Simulation summary

When the reaction N-GaEt2* + N2H4 → N-GaEt(NHNH2)* + C2H6 (co-reactant's ligand exchange; following N-H* + GaEt3 → N-GaEt2* + C2H6; the grafted Ga is bonded to one N and one NH2 of the surface) on β-Si3N4(0001) surface with 6.0 NH2/nm² and 6.0 NH/nm² (1.50 nm² cell) is calculated with r2SCAN+rVV10, the Δμz per cell (z outward, surface after the step minus surface before, any gaseous product removed) is -0.02 e Å.
When the reaction GeH3SiH3(g) + H* → SiH3* + GeH4(g) (exchange with a surface group; the molecule's Si atom gives one of its own H atoms to the leaving group, and takes the surface's) at a surface Si atom on H-covered Si(111) (1.15 nm² cell) is calculated with r2SCAN+rVV10, the change in the slab's outward dipole per supercell on going from the initial surface to the saddle point is 0.03 e Å, the net charge on the reacting Ge atom from Hirshfeld population analysis of the transition state is 0.30 e and the Δμz per cell (z outward, surface after the step minus surface before, any gaseous product removed) is 0.00 e Å.
When the etch step (*N)2(*NH)GaBr → the surface without it + GaBr(g) (GaBr leaving; once the site has reacted with 1 HBr) on uncovered GaN (10-10) crystal face (0.99 nm² cell) is calculated with r2SCAN+rVV10 (remark: it's only for a move to another site; the saddle covers only part of the step; the saddle may be that of another motion), the μ⊥(TS) − μ⊥(initial surface) per cell, positive toward the vacuum is 0.38 e Å.
When the etch step H(g) → H (on the site's neighbour Ge), with the surface's Si-Ge parted (the first reaction of H• near the Si-Ge back bond of (*Ge)2SiCl2; once the site has reacted with 1 Cl2) on Si0.5Ge0.5(100)-(2×1), with one Cl on each dimer atom (near the site: one Ge that starts bonded to Si at 2.37, Si at 2.39, Si at 2.42 and Ge at 2.47 Å, 1.22 nm² cell) is calculated with r2SCAN+rVV10 (remark: includes the strain of a crowded layer; one random arrangement of the alloy), the shift in the cell's outward dipole moment in the adsorbed-product state, referenced to the surface before the step is -0.01 e Å.
We ran r2SCAN+rVV10 on the etch step Br2(g) → Br (held as an anion, near the surface but with no covalent bond to it) + Br (on a further Ge and a further Ge), with the surface's Ge-Ge parted (the first reaction of Br2 near the Ge-Ge back bond of (*Ge)2GeBr2; once the site has reacted with 1 HBr) on H/Ge(100)-(2×1) with H-Ge-Ge-H dimers (1.28 nm² cell) and found that its μ⊥(TS) − μ⊥(initial surface) per cell, positive toward the vacuum is -0.52 e Å and its shift in the cell's outward dipole moment in the adsorbed-product state, referenced to the surface before the step is -0.28 e Å.
When the etch step *Ga + *OH + HI(g) → *Ga-I + H2O(g) (HI turning OH into H2O) on hydroxylated β-Ga2O3(010) with 5.8 terminal and 5.8 bridging OH per nm² (1.37 nm² cell) is calculated with r2SCAN+rVV10 (remark: the saddle covers only a later part of the step), the μ⊥(TS) − μ⊥(initial surface) per cell, positive toward the vacuum is -0.48 e Å.
We ran r2SCAN+rVV10 on the etch step (*O)3SiF + HF(g) + NH3(g) → (*O)2SiF2 + *OH + NH3(g) (HF breaking the Si-O back bond, with NH3 as the proton's relay) on amorphous SiO2 with 1.4 × 10¹⁴ free OH groups/cm² (at the Si that starts bonded to F at 1.58, O at 1.63, O at 1.63 and O at 1.65 Å, whose 1.65 Å bond breaks, 1.45 nm² cell) (remark: one patch of a glass that a learned potential made; one site of one small amorphous model; the surface is metastable, as it has a lower form) and found that its Δμ per cell along the outward normal (final minus initial surface, any gaseous product removed) is -0.05 e Å.
When the etch step (*NH)2(*O)SiF + HCl(g) → (*NH)2SiClF + *OH (HCl breaking the Si-O back bond) on Si2N2O (amorphous, surface groups per nm²: 1.7 NH2, 3.4 OH, 3.4 NH) (at the Si that starts bonded to F at 1.59, O at 1.64, N at 1.69 and N at 1.71 Å, whose 1.64 Å bond breaks, 1.18 nm² cell) is calculated with r2SCAN+rVV10 (remark: its edge-sharing tetrahedra may be unusually reactive; one patch of a glass that a learned potential made; one site of one small amorphous model; the surface is metastable, as it has a lower form), the shift in the cell's outward dipole moment in the adsorbed-product state, referenced to the surface before the step is -0.28 e Å.